DFT results

Compound, Space group, Method, Remark, Energy of mixing from Ag2Cu3Al2 and Ni2Cu3Al2 in the C2/m structure [meV/atom]
Al2Cu3AgNi, Cm, HSE06, doubtful: the cell and its end members may not have kept one structure, 7.470